Computed values

Task: estimate the DFT (PBEsol) result for a neutral Zr-on-Zn antisite defect (ZrZn) (next to 4 Al, 4 Zn and 4 Zr) in Zr2Zn3Al3 [No. 47] (32-atom cell, from the pure elements).
Answer: defect formation energy 1.36 eV

Task: estimate the HISS result for W substituting for Mo (8-fold site) in a sheet of MoSTe (1 in 12).
Answer: CBM depth below vacuum 3.86 eV

Task: estimate the r2SCAN meta-GGA result for a neutral Ge vacancy defect (VGe) in Hg2SnGeAs4 [No. 82] (32-atom cell).
Answer: avg. 1NN radial relaxation around the defect (+ outward, − inward) -0.674 Å and largest displacement of a host atom 0.753 Å

Q: What does HSE06 hybrid DFT give for a neutral Te vacancy (site 4 of 5) in Ge2BiInTe5 [P3m1] (36-atom cell, from the pure elements) (remark: doubtful: it includes the strain energy of another functional's geometry)?
A: The defect formation energy is 1.26 eV.

Q: What does r²SCAN+D3(BJ)+SOC give for a neutral Sr vacancy defect (VSr) in SrAuZn2Sn [No. 107] (25-atom cell)?
A: The near-Fermi-level density of states (DOS, window half-width ≈ 0.4 eV) is 0.376 states/eV per atom.

Task: estimate the HSE06 hybrid DFT result for a neutral interstitial H atom (H_{i}) in Mg2Cd2S3Se [No. 65] (32-atom cell, from the pure elements) (remark: doubtful: it includes the strain energy of another functional's geometry).
Answer: defect formation energy 1.54 eV

Q: What does rev-vdW-DF2 give for Cd substituting for Ag (site 1 of 3) in Ba2Ag4Ga3Al [C222] (1 in 12) (remark: doubtful: it includes the strain energy of another functional's geometry)?
A: The energy of substitution is -0.18 eV.

Q: What does HSE06 hybrid DFT give for Y2AuSi2 [No. 127] (remark: doubtful: it includes the strain energy of another functional's geometry)?
A: The E_form is -0.87 eV/atom.

Task: estimate the r2SCAN meta-GGA result for Ag at the Au position (AgAu) in AuGeAs2 [No. 122] (1 in 8).
Answer: near-Fermi-level density of states (DOS, window half-width ≈ 0.4 eV) 0.406 states/eV per atom

Q: What does DFT-LDA give for the (110) surface of IrCoGe2 [P4/mmm] (6.2 Å film) (remark: doubtful: it includes the strain energy of another functional's geometry)?
A: The γ_surf is 1.24 J/m².

Task: estimate the HISS result for an Ir5Rh4(100) slab [No. 139] (8.1 Å film) (remark: doubtful: it includes the strain energy of another functional's geometry).
Answer: γ_surf 2.91 J/m²

Task: estimate the HSE06 hybrid DFT result for a Cu8Si(100) slab [No. 139] (3.8 Å film).
Answer: calculated energy band gap 0.00 eV

Task: estimate the HSE06 hybrid DFT result for a FeCo2Ni2(110) slab [No. 107] (3.5 Å film) (remark: doubtful: it includes the strain energy of another functional's geometry).
Answer: γ_surf 1.70 J/m²

Q: What does r2SCAN meta-GGA give for P at the N position (PN) (next to 3 Ga and 3 Sc) in Sc3InGa2N6 [No. 6] (1 in 12)?
A: The lattice parameter along the a axis is 4.750 Å, the unit cell dimension b is 4.499 Å, the cell parameter along the c axis is 7.043 Å, the ⟨d⟩ from the doped site to its 6 NNs is 2.453 Å and the relative change in volume per atom is 7.394 %.

Q: What does r2SCAN meta-GGA give for Zn3Hg5Se4Te4 [Cm]?
A: The density ρ is 7.053 g/cc, the average nearest-neighbor distance ⟨dNN⟩ is 2.589 Å, the lattice parameter along the a axis is 15.19 Å, the unit cell dimension b is 8.711 Å, the cell parameter along the c axis is 7.208 Å and the β (conventional cell) is 90.14 °.

Task: estimate the SevenNet-l3i5 (machine-learned potential) result for a Ti4VN4(001) slab [No. 87] (8.4 Å film).
Answer: γ_surf 1.75 J/m²